Computed values

Calculations on Pd on the Ti site in tetragonal SrTiO₃ (space group No. 140) (charge -2, spin 1, about Ci symmetry, nucleus: Ti with 6 O at 1.80 to 2.02 Å, 3.9 Å from the atom with the most spin, mean of 4 alike) with DD-PBE0 on HSE06 geometries (remark: some of the distortion may be the host's own) yield a site spin magnetisation (Voronoi-cell integration) of 0.025 electrons.
With DFT-HSE06, we obtain for Au on Si's site next to Ge on Si's site in diamond cubic Si (space group Fd-3m) (charge +1, spin 1, about Cs symmetry, nucleus: Si with 3 Si at 2.34 to 2.36 Å and 1 Au at 2.43 Å, 2.43 Å from the atom with the most spin) (remark: the ground state is unsure) a site spin magnetisation (Voronoi-cell integration) of 0.274 electrons, an atomic s spin population ρ_s (PAW sphere) of 0.012 electrons, a p-orbital spin population in the atom's PAW sphere of 0.103 electrons and an atomic d spin population ρ_d (PAW sphere) of 0.004 electrons.
Calculations on La on the Zr site neighboring W on the Hf site in ordered Hf₀.₅Zr₀.₅O₂ (space group No. 7) (polar orthorhombic phase, Hf and Zr in alternate (001) planes, charge 0, spin 1/2, about C1 symmetry, nucleus: Zr with 7 O at 2.03 to 2.26 Å, 3.48 Å from the atom with the most spin) with DD-PBE0 on HSE06 geometries yield a site spin magnetisation (Voronoi-cell integration) of 0.003 electrons.
Calculations on N on the O site neighboring Sr on the Hf site in monoclinic HfO₂ (space group No. 14) (charge +2, spin 1/2, on the O site with 3 Hf at a mean 2.08 Å, about C1 symmetry, nucleus: Hf with 7 O at 2.02 to 2.24 Å and 1 N at 2.56 Å, 2.56 Å from the atom with the most spin) with PBEsol on HSE06 geometries yield a site spin magnetisation (Voronoi-cell integration) of 0.005 electrons.
With r2SCAN on HSE06 geometries, we obtain for Hf on the Si site neighboring a Si-on-N antisite in β-Si₃N₄ (space group No. 176) (charge -2, spin 1/2, on the N site with 3 Si at a mean 1.74 Å, about C1 symmetry, nucleus: Hf with 4 N at 2.07 to 2.93 Å, part of the defect, 2.78 Å from the atom with the most spin) a site spin magnetisation (Voronoi-cell integration) of 0.174 electrons.
Calculations on Mn on Zr's site in monoclinic ZrO2 (space group P21/c) (charge 0, spin 3/2, about C1 symmetry, nucleus: Mn with 6 O at 1.84 to 2.16 Å, part of the defect and with the most spin) with PBEsol on HSE06 geometries yield a site spin magnetisation (Voronoi-cell integration) of 2.791 electrons.
Calculations on C on O's site next to Mg on Al's site in α-Al2O3 (space group R-3c) (charge 0, spin 1/2, about C1 symmetry, nucleus: Al with 5 O at 1.79 to 2.06 Å and 1 C at 2.00 Å, 2.0 Å from the atom with the most spin) with DFT-HSE06 yield a site spin magnetisation (Voronoi-cell integration) of 0.026 electrons, an atomic s spin population ρ_s (PAW sphere) of 0.002 electrons, a p-orbital spin population in the atom's PAW sphere of 0.008 electrons and an atomic d spin population ρ_d (PAW sphere) of 0.008 electrons.
With DD-PBE0 on HSE06 geometries, we obtain for Zn on Si's site in 3C-SiC (space group F-43m) (3C polytype, charge +1, spin 3/2, about Td symmetry, nucleus: Si with 4 C at 1.87 to 1.89 Å, 1.87 Å from the atom with the most spin, mean of 12 alike) a site spin magnetisation (Voronoi-cell integration) of 0.008 electrons.
With r2SCAN on HSE06 geometries, we obtain for Zn on the Si site in zinc blende Si₀.₅Ge₀.₅ (space group No. 216) (an ordered alloy, charge -1, spin 1/2, about Cs symmetry, nucleus: Si with 4 Ge at 2.40 to 2.41 Å, 6.08 Å from the atom with the most spin) (remark: probably depends on the cell's size) a site spin magnetisation (Voronoi-cell integration) of 0.023 electrons.
With DD-PBE0 on HSE06 geometries, we obtain for Mg on Ga's site next to a vacancy of P in zinc-blende GaP (space group F-43m) (charge -3, spin 1/2, about Cs symmetry, nucleus: P with 4 Ga at 2.35 to 2.51 Å, 2.51 Å from the atom with the most spin, mean of 2 alike) a site spin magnetisation (Voronoi-cell integration) of 0.081 electrons.
Calculations on Hf on the Si site neighboring Hf on the Si site in α-quartz SiO₂ (charge -1, spin 1/2, about C1 symmetry, nucleus: Si with 4 O at 1.58 to 1.63 Å, 5.15 Å from the atom with the most spin) with DD-PBE0 on HSE06 geometries yield a site spin magnetisation (Voronoi-cell integration) of 0.004 electrons.
Calculations on N on the O site neighboring N on the O site in zircon-type HfSiO₄ (charge +1, spin 1/2, about C1 symmetry, nucleus: Si with 3 O at 1.60 to 1.61 Å and 1 N at 1.78 Å, 1.78 Å from the atom with the most spin) with r2SCAN on HSE06 geometries (remark: a lower, rearranged state exists) yield a site spin magnetisation (Voronoi-cell integration) of 0.007 electrons.
Calculations on Ti on Mg's site next to a vacancy of O in MgO (space group Fm-3m) (charge -1, spin 3/2, about C4v symmetry, nucleus: Ti with 5 O at 2.23 to 2.36 Å, part of the defect and with the most spin) with DD-PBE0 on HSE06 geometries yield a site spin magnetisation (Voronoi-cell integration) of 2.199 electrons.
With PBEsol on HSE06 geometries, we obtain for F on the O site neighboring Si on the La site in hexagonal La₂O₃ (space group No. 164) (charge +1, spin 1/2, on the O site with 6 La at a mean 2.73 Å, about C1 symmetry, nucleus: La with 6 O at 2.33 to 2.83 Å and 1 F at 2.73 Å, with the most spin) (remark: this charge is never the stable one; the cell is far too small for this state) a site spin magnetisation (Voronoi-cell integration) of 0.138 electrons.
Calculations on vanadium on the Ti site in anatase (TiO₂) (charge +2, spin 1/2, about C1 symmetry, nucleus: Ti with 6 O at 1.88 to 2.23 Å, 2.23 Å from the atom with the most spin) with DD-PBE0 on HSE06 geometries (remark: a lower, rearranged state exists) yield a site spin magnetisation (Voronoi-cell integration) of -0.009 electrons.
With r2SCAN on HSE06 geometries, we obtain for vanadium on the Ge site in rutile GeO₂ (space group No. 136) (charge -1, spin 1, about D2h symmetry, nucleus: V with 6 O at 1.97 Å, part of the defect and with the most spin) a site spin magnetisation (Voronoi-cell integration) of 1.792 electrons.
With DD-PBE0 on HSE06 geometries, we obtain for P on In's site in zinc-blende InP (space group F-43m) (charge +1, spin 1/2, about C3v symmetry, nucleus: P with 3 In at 2.56 to 2.57 Å and 1 P at 2.61 Å, with the most spin) (remark: its structure isn't quite that of the measured centre) a site spin magnetisation (Voronoi-cell integration) of 0.331 electrons.
Calculations on a Mn interstitial in Ge (at the measured lattice, charge +1, spin 2, about C3v symmetry, nucleus: Ge with 4 Ge at 2.45 to 2.51 Å and 1 Mn at 2.86 Å, 2.86 Å from the atom with the most spin, mean of 3 alike) with DD-PBE0 on HSE06 geometries yield a site spin magnetisation (Voronoi-cell integration) of 0.026 electrons.
With r2SCAN on HSE06 geometries, we obtain for Hf on the Y site neighboring an Y vacancy defect in cubic Y₂O₃ (charge -1, spin 1/2, on the Y site with 6 O at a mean 2.28 Å and the Y site with 6 O at a mean 2.28 Å, about C1 symmetry, nucleus: Y with 6 O at 2.23 to 2.32 Å, 2.3 Å from the atom with the most spin) (remark: this charge is never the stable one) a site spin magnetisation (Voronoi-cell integration) of -0.008 electrons.
With DD-PBE0 on HSE06 geometries, we obtain for Ru on the In site in cubic In₂O₃ (charge +1, spin 1, on the In site with 6 O at a mean 2.18 Å, about Ci symmetry, nucleus: In with 6 O at 2.12 to 2.29 Å, 3.34 Å from the atom with the most spin, mean of 2 alike) a site spin magnetisation (Voronoi-cell integration) of 0.009 electrons.
With PBEsol on HSE06 geometries, we obtain for Al on Sn's site next to Ta on Sn's site in rutile SnO2 (space group P42/mnm) (charge +1, spin 1/2, about Cs symmetry, nucleus: Ta with 6 O at 1.92 to 2.06 Å, part of the defect, 4.7 Å from the atom with the most spin) a site spin magnetisation (Voronoi-cell integration) of -0.001 electrons.
Calculations on Si on the Al site neighboring Y on the Al site in AlN (charge 0, spin 1/2, about C1 symmetry, nucleus: Y with 5 N at 2.15 to 2.92 Å, part of the defect, 2.96 Å from the atom with the most spin) with r2SCAN on HSE06 geometries yield a site spin magnetisation (Voronoi-cell integration) of 0.181 electrons.